## SiHCl3* dissociation to SiHCl2* + Cl* over Si-precovered, Si-terminated CoSi2(111) (16.1 adatoms/nm²), 1.12 nm² cell
harmonic transition-state theory on rev-vdW-DF2 results
remark: this method missed its lab check on clean surfaces' barriers
log10(kf/s⁻¹) at 200 °C: 5.9
log10(kf/s⁻¹) at 300 °C: 7.0
log10(kf/s⁻¹) at 400 °C: 7.8
base-10 logarithm of the per-site reverse rate constant in s⁻¹ at 300 °C and unit coverages: -0.1
log10 of the reactive sticking coefficient at 300 °C: -6.1

## reaction Rh(MeCp)(chd)* → Rh(cyclo[C(CH2)CHCHCHCH])(chd)* + H* on Rh(111) precovered with 10.2 H per nm², 1.57 nm² cell, chd: 1,3-cyclohexadiene
harmonic transition-state theory on r2SCAN+rVV10//rev-vdW-DF2 results
remark: the same calculation in rev-vdW-DF2 missed its lab check on clean surfaces' barriers; the slab's lower magnetic state isn't used; may be too fast, as any rise to the separated fragments isn't counted
log10(kf/s⁻¹) at 200 °C: 10.3
log10(kf/s⁻¹) at 300 °C: 10.7
log10(kf/s⁻¹) at 400 °C: 11.0

## CH3C(C)C(CH)CH3* → CH3C(C)C(C)CH3* + H* on Al/Ru-terminated RuAl(110)
harmonic transition-state theory on r2SCAN+rVV10//rev-vdW-DF2 results
remark: the same calculation in rev-vdW-DF2 missed its lab check on barriers; the slab's lower magnetic state isn't used
log10(kf/s⁻¹) at 200 °C: 12.2
log10(kf/s⁻¹) at 300 °C: 12.5
log10(kf/s⁻¹) at 400 °C: 12.6
base-10 logarithm of the per-site reverse rate constant in s⁻¹ at 300 °C and unit coverages: 7.6

## dissociation of H2O* into OH* and H* on the Si-terminated HfSi(210) surface (lattice parameters b < c < a)
harmonic transition-state theory on RPBE//rev-vdW-DF2 results
log10(kf/s⁻¹) at 200 °C: 7.8
log10(kf/s⁻¹) at 300 °C: 8.6
log10(kf/s⁻¹) at 400 °C: 9.1
base-10 logarithm of the per-site reverse rate constant in s⁻¹ at 300 °C and unit coverages: 3.4
log10 of the reactive sticking coefficient at 300 °C: -2.0

## dissociation of adsorbed Ru(dmpd)2 into adsorbed Ru(CH3C(CH)CHC(CH2)CH3)(dmpd) and adsorbed H on Ru(10-15) carrying 5.9 preadsorbed NH per nm², 1.69 nm² cell, dmpd: 2,4-dimethylpentadienyl
harmonic transition-state theory on r2SCAN+rVV10//rev-vdW-DF2 results
remark: the same calculation in rev-vdW-DF2 missed its lab check on clean surfaces' barriers; the layer rearranges into a higher form than its reference, and a lower one may exist; the search may have missed a lower arrangement of the layer; may be too fast, as any rise to the separated fragments isn't counted
log10(kf/s⁻¹) at 200 °C: 11.7
log10(kf/s⁻¹) at 300 °C: 11.9
log10(kf/s⁻¹) at 400 °C: 12.1
log10 of the reactive sticking probability at 300 °C, assuming no blocking by the layer: 0.0

## CH3OH* → CH2OH* + H* on Mo(110) already carrying 6.2 × 10¹⁴ I adatoms/cm², 1.12 nm² cell
harmonic transition-state theory on rev-vdW-DF2 results
remark: this method missed its lab check on clean surfaces' barriers
log10(kf/s⁻¹) at 200 °C: 2.2
log10(kf/s⁻¹) at 300 °C: 3.9
log10(kf/s⁻¹) at 400 °C: 5.1
base-10 logarithm of the per-site reverse rate constant in s⁻¹ at 300 °C and unit coverages: 4.6
log10 of the reactive sticking probability at 300 °C, assuming no blocking by the layer: -8.8

## the reaction Ni(Me-amd)2* → Ni(CH3NC(CH3)NCH2)(Me-amd)* + H* on Ni/Si-terminated NiSi(111) precovered with 3.9 I per nm², 1.54 nm² cell, Me-amd: N,N'-dimethylacetamidinate
harmonic transition-state theory on rev-vdW-DF2 results
remark: this method missed its lab check on clean surfaces' barriers; the surface itself rearranges; the layer rearranges into a higher form than its reference, and a lower one may exist; an adsorbed state may be short-lived; it may split as it lands; the barrier may be far too high, as the path may not begin at the reactant's lowest pose; may be too fast, as any rise to the separated fragments isn't counted
log10(kf/s⁻¹) at 200 °C: 0.0
log10(kf/s⁻¹) at 300 °C: 2.2
log10(kf/s⁻¹) at 400 °C: 3.7

## reaction HF* → F* + H* on Si-terminated MnP-type RhSi(011) (axes b < a < c) precovered with 10.1 F per nm², 1.58 nm² cell
harmonic transition-state theory on optB88-vdW//rev-vdW-DF2 results
remark: the same calculation in rev-vdW-DF2 missed its lab check on clean surfaces' barriers; the surface itself rearranges; the layer rearranges into a lower form than its reference; the layer has a lower arrangement that the search missed; counts from the reactant's rearranged layer; the top may be too high, as its layer is in a higher form than the reactant's; may include a further rebuilding of the surface
log10(kf/s⁻¹) at 200 °C: 8.7
log10(kf/s⁻¹) at 300 °C: 9.4
log10(kf/s⁻¹) at 400 °C: 9.8

## the reaction N2* → 2 N* on Ir(111) precovered with 7.8 NH per nm², 1.03 nm² cell
harmonic transition-state theory on rev-vdW-DF2 results
remark: this method missed its lab check on clean surfaces' barriers; the layer rearranges into a higher form than its reference, and a lower one may exist; the layer has a lower arrangement that the search missed
log10(kf/s⁻¹) at 200 °C: -24.6
log10(kf/s⁻¹) at 300 °C: -18.2
log10(kf/s⁻¹) at 400 °C: -13.7

## surface step NH3* + O* → NH2* + OH* on the Si/Ti-terminated (131) surface of C54 TiSi2, indexed with a < b < c
harmonic transition-state theory on r2SCAN+rVV10//rev-vdW-DF2 results
remark: the same calculation in rev-vdW-DF2 missed its lab check on barriers
log10 of the forward rate constant in site⁻¹ s⁻¹ at 200 °C and unit coverages: -2.0
log10 of the forward rate constant in site⁻¹ s⁻¹ at 300 °C and unit coverages: 0.3
log10 of the forward rate constant in site⁻¹ s⁻¹ at 400 °C and unit coverages: 2.0
base-10 logarithm of the per-site reverse rate constant in s⁻¹ at 300 °C and unit coverages: 7.4

## elementary step MoF5(ads) + Si(ads) → MoF4(ads) + SiF(ads) on the Si-terminated (110) surface of Mo5Si3
harmonic transition-state theory on rev-vdW-DF2 results
remark: this method missed its lab check on barriers; a much lower path may exist
log10 of the forward rate constant in site⁻¹ s⁻¹ at 200 °C and unit coverages: 0.2
log10 of the forward rate constant in site⁻¹ s⁻¹ at 300 °C and unit coverages: 2.6
log10 of the forward rate constant in site⁻¹ s⁻¹ at 400 °C and unit coverages: 4.2
base-10 logarithm of the per-site reverse rate constant in s⁻¹ at 300 °C and unit coverages: -4.0

## the reaction SiH3CH3* → CH3* + SiH3* on Co/Si-terminated CoSi(100) precovered with 13.7 Si per nm², 1.17 nm² cell
harmonic transition-state theory on rev-vdW-DF2 results
remark: this method missed its lab check on clean surfaces' barriers
log10(kf/s⁻¹) at 200 °C: -6.5
log10(kf/s⁻¹) at 300 °C: -3.4
log10(kf/s⁻¹) at 400 °C: -1.2
base-10 logarithm of the per-site reverse rate constant in s⁻¹ at 300 °C and unit coverages: -12.1
log10 of the reactive sticking coefficient at 300 °C: -15.3

## CH2NCH* → CH2* + HCN* on Al-terminated Ni2Al3(10-11)
harmonic transition-state theory on optB88-vdW//rev-vdW-DF2 results
remark: the same calculation in rev-vdW-DF2 missed its lab check on barriers
log10(kf/s⁻¹) at 200 °C: 3.9
log10(kf/s⁻¹) at 300 °C: 5.6
log10(kf/s⁻¹) at 400 °C: 6.7
base-10 logarithm of the per-site reverse rate constant in s⁻¹ at 300 °C and unit coverages: -3.4

## reaction Zr(CH3CH(CH2)CH3)CpCl2* → Zr(CH3C(CH2)CH3)CpCl2* + H* on Al-terminated D023-ZrAl3(110)
harmonic transition-state theory on r2SCAN+rVV10//rev-vdW-DF2 results
remark: the same calculation in rev-vdW-DF2 missed its lab check on barriers; the barrier may be too low, as DFT didn't follow the whole path
log10(kf/s⁻¹) at 200 °C: 8.4
log10(kf/s⁻¹) at 300 °C: 9.2
log10(kf/s⁻¹) at 400 °C: 9.8

## the reaction CH3NH* → CH3* + NH* on Pt(111)
harmonic transition-state theory on r2SCAN+rVV10//rev-vdW-DF2 results
remark: the same calculation in rev-vdW-DF2 missed its lab check on barriers
log10(kf/s⁻¹) at 200 °C: -4.8
log10(kf/s⁻¹) at 300 °C: -1.6
log10(kf/s⁻¹) at 400 °C: 0.7
base-10 logarithm of the per-site reverse rate constant in s⁻¹ at 300 °C and unit coverages: -6.5

## the reaction Al(CH3)F2* → Al(CH3)F* + F* on Al-terminated NiAl(100)
harmonic transition-state theory on RPBE//rev-vdW-DF2 results
log10(kf/s⁻¹) at 200 °C: 9.7
log10(kf/s⁻¹) at 300 °C: 10.3
log10(kf/s⁻¹) at 400 °C: 10.7
base-10 logarithm of the per-site reverse rate constant in s⁻¹ at 300 °C and unit coverages: 9.2
log10 of the reactive sticking coefficient at 300 °C: 0.0

## decomposition of CH3C(C)NCCHN* to CH3C(C)NC* + HCN* on I-covered Al/Co-terminated CoAl(110) at 2.2 I/nm², 0.91 nm² cell
harmonic transition-state theory on RPBE//rev-vdW-DF2 results
remark: the barrier may be too high, as the path starts above the reactants' lowest state; the program warned about an electronic state
log10(kf/s⁻¹) at 200 °C: 1.4
log10(kf/s⁻¹) at 300 °C: 3.6
log10(kf/s⁻¹) at 400 °C: 5.2
base-10 logarithm of the per-site reverse rate constant in s⁻¹ at 300 °C and unit coverages: -4.1

## CH3CHCH3(ads) → CH3CCH3(ads) + H(ads) on Al/Cu-terminated θ-CuAl2(101)
harmonic transition-state theory on optB88-vdW//rev-vdW-DF2 results
remark: the same calculation in rev-vdW-DF2 missed its lab check on barriers
log10(kf/s⁻¹) at 200 °C: -0.2
log10(kf/s⁻¹) at 300 °C: 2.0
log10(kf/s⁻¹) at 400 °C: 3.6
base-10 logarithm of the per-site reverse rate constant in s⁻¹ at 300 °C and unit coverages: 7.2